Q: What does PET-OMAD-S (machine-learned potential) give for half-Heusler MgCuSn?
A: The longitudinal speed of sound in a polycrystal is 4.438 km/s, the transverse speed of sound in a polycrystal is 2.489 km/s and the elastic Debye temperature is 307.0 K.

Q: What does DFT (PBEsol) give for ordered Ga0.5Al0.5Sb (Pmc2_1)?
A: The formation energy is -0.11 eV/atom.

Q: What does r2SCAN meta-GGA give for Lu2Sc2S4Br3Cl (Fmm2)?
A: The hole mass (harmonic mean over directions) is 0.641 m_e.

Q: What does PET-OMAD-S+D3(BJ) (machine-learned potential) give for Li4HgSb2 (R-3m)?
A: The lowest optical phonon at the zone centre (negative if imaginary) is -37.99 cm⁻¹.

Q: What does DFT (PBEsol) give for ordered Ga0.2Al0.8N (Immm) (under 3 GPa) (remark: without LO-TO splitting)?
A: The highest zone-center phonon frequency is 780 cm-1.

Q: What does DFT (PBEsol) give for WSi3O8 (Immm)?
A: The shear modulus (Hill average) is 170.3 GPa, the Young's modulus (Hill average) is 425.6 GPa, the Poisson's ratio (Hill average) is 0.250, the longitudinal speed of sound in a polycrystal is 9.023 km/s, the transverse speed of sound in a polycrystal is 5.211 km/s and the elastic Debye temperature is 836.1 K.

Task: estimate the HSE06 hybrid DFT result for MgGaP (P4/nmm).
Answer: theoretical band gap 0.00 eV

Task: estimate the HISS result for CaScCu2Pb2 (P-3m1) (remark: without LO-TO splitting).
Answer: highest zone-center phonon frequency 212 cm-1

Q: What does r2SCAN meta-GGA give for LiTiRhGe (F-43m)?
A: The volume is 13.6 Å³/atom.

Q: What does SevenNet-l3i5 (machine-learned potential) give for SrAuSn (P4/nmm)?
A: The lowest optical phonon at the zone centre (negative if imaginary) is 21.65 cm⁻¹.

Q: What does rev-vdW-DF2 give for ordered Ta0.5Nb0.5Mn (P4/mmm)?
A: The volume is 14.1 Å³/atom.

Task: estimate the DFT (PBEsol) result for Mg2Zr2Al (I4/mmm).
Answer: lowest optical phonon at the zone centre (negative if imaginary) 103.2 cm⁻¹